At the DFT (r2SCAN) level, Pt4B in #51 shows a net moment of 0.00 μB per atom.
At the r2SCAN+rVV10 level, GdWO3N in #1 shows a net moment of 0.00 μB per atom.
According to DFT (r2SCAN), Li2FeH7 in #42 has a density of 1.70 g/cm³, an energy above competing phases of 132 meV/atom and a cohesive energy of 2.51 eV/atom.
According to DFT (r2SCAN), GdMgTl2 in #123 has a volume of 25.3 Å³ per atom.
At the DFT (r2SCAN) level, Pt3Au2Ga6Al4 in R-3m shows an energy of formation of -0.61 eV per atom.
According to DFT (r2SCAN), Sc2Cu8Be9 in #166 has a net moment of 0.00 μB per atom.
At the r2SCAN+rVV10 level, Co2HfSi in #225 shows a net moment of 0.50 μB per atom.
At the hybrid DFT (HSE06) level, LuHf2TaO8 in P2 shows a calculated least direct gap of 5.93 eV.
At the DFT (PBE) level, TbIrBe2Si in I4mm shows a density of 8.71 g/cm³, an energy above competing phases of 195 meV/atom and a states at Fermi level of 0.39 per eV per atom.
According to HSEsol, CsBaBr3 in #11 has a volume of 43.8 Å³ per atom.
At the DFT (r2SCAN) level, K2CdZnF6 in #225 shows a density of 4.11 g/cm³ and a cohesive energy of 3.71 eV/atom.
According to r2SCAN+rVV10, Ag3FeCl6 in #146 has a net moment of 0.00 μB per atom.